gas-phase ion-pair dissociation e⁻ + WFCl4 → WFCl3⁺ + Cl⁻ + e⁻; CCSD(T)//ωB97X-D3(BJ) (remark: not checked against measurements); thermochemical threshold energy at 0 K 7.71 eV